DFT results

* Sn₂Si₄CGe₅ (P3m1, trigonal): LDA (remark: doubtful: it includes the strain energy of another functional's geometry) ΔH_f 0.34 eV atom⁻¹
* TiWNiCu (P4mm, tetragonal): RPBE ΔH_f 0.04 eV atom⁻¹